Simulation summary

Calculations on V_O–N complex near the a-HfO2/a-InGaZn4O7 interface (0.6 Å into the amorphous InGaZn4O7 from interface 1) with HSE06 hybrid DFT (remark: one site in one model; the glass itself may hold the carrier; this method missed its lab check) yield a defect level (+1/-1) above EV of a-InGaZn4O7 of 1.71 eV.